CoHfRh2 (P4/mmm, #123)
functional: HSE12
V/N: 14.8 A^3/atom

BiFO2Pb (P21/m, #11)
functional: GGA-PBEsol
static dielectric constant κ: 24.6

LaAgSb (P63/mmc)
functional: rSCAN
density of states within about 0.2 eV of the Fermi energy: 0.783 states/eV per atom

C2Fe2La (I4/mmm, #139), biaxially strained by +3% in the (001) plane
functional: DFT-LDA
calculated VBM–CBM gap: 0.00 eV

SrPtCuZn (R3m)
functional: PET-OMat-S (machine-learned potential)
ΔHf: -0.50 eV per atom

LuO8ScV2 (I-4m2, #119)
functional: HSE
V/N: 12.2 A^3/atom

Zr2CrMnFe2 (C2/m)
functional: r²SCAN
remark: doubtful
ΔHf: -0.08 eV per atom

Co2PdAl3 (P-3m1)
functional: vdW-DF2
ΔHf: -0.60 eV per atom